First-principles data

Q: What does r²SCAN give for Zr$_{2}$Al$_{3}$C$_{4}$ [No. 194]?
A: The total magnetic moment per atom is 0.00 μB per atom.